DFT results

PET-OMAD-S (machine-learned potential) predicts that V<sub>S</sub><sup>0</sup> (site 4 of 4) in BiScS<sub>2</sub> [P1] (32-atom cell, from the pure elements) has a defect formation energy of 2.3 eV.
r²SCAN-L predicts that a neutral Nb vacancy (site 2 of 2) in Ca2Nb3O8 [C2/m] (26-atom cell, from the pure elements) (remark: doubtful: it includes the strain energy of another functional's geometry) has a defect formation energy of 0.3 eV.
PBEsol predicts that a neutral Zn-on-Si antisite in Sc3CuZn3Si2 [P31m] (27-atom cell, from the pure elements) has a defect formation energy of 1.1 eV.
PET-OMAD-S (machine-learned potential) predicts that V<sub>Nb</sub><sup>0</sup> (site 3 of 4) in MoNb<sub>4</sub>S<sub>10</sub> [R3m] (45-atom cell, from the pure elements) (remark: doubtful: it includes the strain energy of another functional's geometry) has a defect formation energy of 5.4 eV.
LDA gives V<sub>Ca</sub><sup>0</sup> (next to 1 Ca, 3 La and 12 Ni) in Ni<sub>8</sub>LaCa<sub>3</sub> [R3m] (36-atom cell, from the pure elements) (remark: doubtful: it includes the strain energy of another functional's geometry) a defect formation energy of 0.9 eV.
HSE06+D3(BJ) predicts that V<sub>I</sub><sup>0</sup> (site 1 of 2) in iodine [P2/c] (32-atom cell, from the pure elements) (remark: doubtful: it includes the strain energy of another functional's geometry) has a defect formation energy of 1.1 eV.
PBEsol gives a neutral Nb vacancy (site 2 of 5) in Nb14WFe [P4/mmm] (32-atom cell, from the pure elements) a defect formation energy of 2.3 eV.
SOGGA predicts that a neutral H interstitial in NaYO2 [C2/c] (32-atom cell, from the pure elements) (remark: doubtful: it includes the strain energy of another functional's geometry) has a defect formation energy of 2.4 eV.
r2SCAN gives a neutral S vacancy (site 2 of 3) in a sheet of Bi5SbS3Te6 (30-atom cell, from the pure elements) (remark: doubtful: the cells may differ in a second way, such as a distortion that only some of them made, so their differences needn't come from the stated change) a defect formation energy of 1.4 eV.
HSE06 predicts that V<sub>Mo</sub><sup>0</sup> (site 5 of 8) in ordered W<sub>0.5</sub>Mo<sub>4.5</sub>Ge<sub>2</sub>Si [P1] (32-atom cell, from the pure elements) (remark: doubtful: it includes the strain energy of another functional's geometry) has a defect formation energy of 1.5 eV.
r2SCAN predicts that V<sub>H</sub><sup>0</sup> in CuH<sub>3</sub>NCl [I2<sub>1</sub>3] (48-atom cell, from the pure elements) has a defect formation energy of 1.5 eV.
r²SCAN+SOC gives Cu<sub>i</sub><sup>0</sup> in lanthanum diselenide [C2/m] (24-atom cell, Se-rich) (remark: doubtful: it includes the strain energy of another functional's geometry) a defect formation energy of 2.0 eV.
PBEsol predicts that Sc<sub>i</sub><sup>0</sup> in PtSc<sub>6</sub>Te<sub>2</sub> [P31m] (27-atom cell, from the pure elements) has a defect formation energy of 3.4 eV.
PBEsol gives Al<sub>Ni</sub><sup>0</sup> in AlNiPtMg [F-43m] (32-atom cell, from the pure elements) a defect formation energy of 0.7 eV.
PET-OMAD-S (machine-learned potential) predicts that Ru<sub>Rh</sub><sup>0</sup> (site 1 of 2) in Rh<sub>3</sub>Ru [I4/mmm] (32-atom cell, Rh-rich) has a defect formation energy of 0.0 eV.
PET-OMat-S (machine-learned potential) gives a neutral C vacancy (next to 6 V) in Ta3V2C5 [R-3m] (40-atom cell, from the pure elements) a defect formation energy of -0.6 eV.
r2SCAN predicts that In<sub>P</sub><sup>0</sup> in In<sub>5</sub>NP<sub>4</sub> [I-4] (30-atom cell, from the pure elements) has a defect formation energy of 2.8 eV.
revTPSS gives V<sub>Os</sub><sup>0</sup> (6-fold site) in Os<sub>7</sub>Sc<sub>4</sub>Ge<sub>6</sub> [Im-3m] (34-atom cell, from the pure elements) (remark: doubtful: it includes the strain energy of another functional's geometry) a defect formation energy of 1.9 eV.
HSE06 predicts that V<sub>Cr</sub><sup>0</sup> in CrTiHf<sub>2</sub>N<sub>4</sub> [I-4m2] (32-atom cell, from the pure elements) (remark: doubtful: it includes the strain energy of another functional's geometry) has a defect formation energy of -0.5 eV.
MACE-MPA-0 (machine-learned potential) gives V<sub>O</sub><sup>0</sup> (2-fold site) in glaserite-type Rb<sub>1.5</sub>Na<sub>0.5</sub>RuO<sub>4</sub> (42-atom cell, from the pure elements) a defect formation energy of 2.2 eV.
LDA gives V<sub>La</sub><sup>0</sup> in Zn<sub>2</sub>AgLa [Fm-3m] (32-atom cell, from the pure elements) (remark: doubtful: it includes the strain energy of another functional's geometry) a defect formation energy of 1.5 eV.
HSE06 gives V<sub>Zr</sub><sup>0</sup> (site 2 of 3) in TiZr<sub>5</sub>N<sub>6</sub> [C2/m] (36-atom cell, from the pure elements) (remark: doubtful: it includes the strain energy of another functional's geometry) a defect formation energy of 2.6 eV.
PBEsol gives neutral vanadium on the Pt site (next to 3 Pd, 8 Pt and 1 V) in Pd<sub>2</sub>Pt<sub>4</sub>V [C2/m] (28-atom cell, from the pure elements) a defect formation energy of -1.1 eV.
MACE-MPA-0 (machine-learned potential) gives V<sub>W</sub><sup>0</sup> (site 1 of 3) in ordered W<sub>0.75</sub>Mo<sub>1.25</sub>N [Pmm2] (24-atom cell, from the pure elements) a defect formation energy of 0.6 eV.
HSE06 predicts that V<sub>La</sub><sup>0</sup> in AlZnYLa [F-43m] (32-atom cell, from the pure elements) (remark: doubtful: it includes the strain energy of another functional's geometry) has a defect formation energy of 2.3 eV.
PBEsol predicts that Cu<sub>Ir</sub><sup>0</sup> in CuIrBa<sub>2</sub> [R3m] (28-atom cell, from the pure elements) has a defect formation energy of 0.3 eV.
r²SCAN+rVV10 predicts that V<sub>Sc</sub><sup>0</sup> in Au<sub>4</sub>Sc [C2/m] (30-atom cell, Sc-rich) has a defect formation energy of 3.9 eV.
r2SCAN predicts that V<sub>Pt</sub><sup>0</sup> (site 2 of 4) in Pt<sub>9</sub>MnLa<sub>2</sub> [P4/mmm] (24-atom cell, from the pure elements) (remark: doubtful: it includes the strain energy of another functional's geometry) has a defect formation energy of 0.5 eV.
BEEF-vdW gives H<sub>i</sub><sup>0</sup> in AlGa<sub>5</sub>N<sub>3</sub>P<sub>3</sub> [Cm] (36-atom cell, from the pure elements) (remark: doubtful: it includes the strain energy of another functional's geometry) a defect formation energy of 1.9 eV.
PET-MAD-S 1.6 (machine-learned potential) gives V<sub>Al</sub><sup>0</sup> (next to 3 Al and 2 Rh) in Al<sub>6</sub>RhBa [P4/mmm] (32-atom cell, from the pure elements) a defect formation energy of 2.3 eV.
mBEEF predicts that F<sub>i</sub><sup>0</sup> in Bi<sub>3</sub>SbSe<sub>3</sub>Te<sub>3</sub> [Cm] (30-atom cell, from the pure elements) (remark: doubtful: it includes the strain energy of another functional's geometry) has a defect formation energy of -1.9 eV.
HSE06 predicts that V<sub>Ru</sub><sup>0</sup> in Ir<sub>3</sub>Ru [Pm-3m] (32-atom cell, Ru-rich) (remark: doubtful: it includes the strain energy of another functional's geometry) has a defect formation energy of 1.9 eV.